{"compound": "ThCr2Si2-type SrCo2Si2", "space_group": "I4/mmm", "method": "r2SCAN+rVV10", "modulus of volume elasticity [GPa]": 87, "shear elastic modulus [GPa]": 71, "Young's modulus (Y) [GPa]": 166}